First-principles data

With GGA-PBE, we obtain for Zn2SeTe (space group P3m1) (remark: without LO-TO splitting) a highest Γ-point phonon frequency of 208 cm-1.
Calculations on NbTaC2 (space group P-6m2) (+1.6% biaxial strain in the (0001) plane) with r²SCAN (remark: without LO-TO splitting) yield a highest Γ-point phonon frequency of 690 cm-1.